Calculated properties

## NbMoSSe3 (P3m1), P_S, 1 in every 4 substituted
r2SCAN+D3(BJ) results
substitutional energy: 1.98 eV

## Nb3WSi8 (Immm), neutral Nb vacancy (site 1 of 2), 36-atom cell
DFT (LDA) results
DOS within ~0.4 eV of E_F: 0.380 states/eV per atom

## Ga2PSb (P3m1), Te substituting for Sb, 1 in 9
PBE+D3(BJ) results
remark: doubtful
DOS within ~0.4 eV of E_F: 0.122 states/eV per atom

## PbSnO2 (Imma)
DFT (PBE) results
cell parameter a: 5.565 Å
unit-cell edge length b: 5.615 Å
cell parameter along the c axis: 10.64 Å
mass density: 7.148 g/cm3
average distance from each atom to its closest neighbor: 2.266 Å
minimum atomic pair distance r_min: 2.231 Å

## Sr2GaAl2Ge (Pmm2)
DFT (PBEsol) results
cell parameter a: 4.348 Å
unit-cell edge length b: 4.703 Å
cell parameter along the c axis: 7.509 Å

## TaNb2Al9 (Immm)
MACE-MPA-0 (machine-learned potential) results
cell volume per atom: 15.4 Å³/atom

## Cu2GaBS4 (100) (I-4), film 7.6 angstroms in thickness
PET-MAD-S 1.6 (machine-learned potential) results
γ_surf: 1.11 J m⁻²

## HgTe (F-43m), neutral H_i, Te-rich limit, 32-atom supercell
DFT (PBEsol) results
remark: doubtful
E_form: 1.01 eV

## WSiC2 (11-20) (P63mc), film 4.6 angstroms in thickness
DFT (PBEsol) results
workfunction: 4.74 eV

## full-Heusler VMn2Al (110), film 6.1 angstroms in thickness
DFT (PBEsol) results
remark: doubtful
workfunction: 4.93 eV

## WGeSi (100) (Cmmm), film 7.0 angstroms in thickness
vdW-DF2 results
DOS within ~0.2 eV of E_F: 0.642 states/eV per atom

## WTe2, I_Te in a sheet, 1 in every 24 substituted
DFT (PBEsol) results
calculated largest energy gap near the Fermi level: 1.190 eV
calculated HOMO-LUMO energy gap ΔE_HL: 0.000 eV